DFT results

wurtzite Al0.67Sc0.33N with Zn on 8.33% of the cation sites and Ti on 8.33% of the cation sites, stress-free, one quasi-random Al24Sc16Ti4Zn4N48 cell; r²SCAN+rVV10; mean atomic charge of Al from Bader analysis 2.49 e; mean atomic charge of Sc from Bader analysis 1.88 e; mean atomic charge of Ti from Bader analysis 2.03 e; mean atomic charge of Zn from Bader analysis 1.09 e; mean atomic charge of N from Bader analysis -2.13 e
Ge in Fd-3m, No. 227, P_Ge at the 30° Shockley partial, Burgers vector 1/6⟨112⟩, line along ⟨110⟩, glide plane (111), core structure: glide set, with its core atoms paired along the line, one defect per 16.1 Å of line; HSE06 on r²SCAN geometries (remark: not checked against measurements; an electronic state is unsure); ground-state charge of the core-segregated defect with E_F at the middle of the band gap 1 e; most stable charge state in the bulk with the Fermi level at mid-gap 1 e